When the electron-induced dipolar dissociation of gaseous CFClBrI into Br⁻ and CFClI⁺ is calculated with CCSD(T)//ωB97X-D3(BJ) (remark: not checked against measurements), the thermochemical threshold at 0 K is 7.09 eV.